First-principles data

| Formula | Space group | Functional | Remark | Result |
|---|---|---|---|---|
| TaPb2ScO6 | Amm2 | TPSS | - | volume 14 Å³/atom |
| SnPb5S4Se2 | P1 | DFT (PBEsol) | doubtful: the k-mesh, or the interpolation on it, may be too coarse | shortest distance from Se to its first shell of neighbours 2.983 Å; longest distance from Se to its first shell of neighbours 3.039 Å |
| SiNiGe | P6_3/mmc | DFT (PBE) | - | density of states within about 0.2 eV of the Fermi level 0.780 states/eV per atom |
| Ti2ZrBa3O9 | Amm2 | DFT (PBE) | - | longest distance from Zr to its first shell of neighbours 2.225 Å |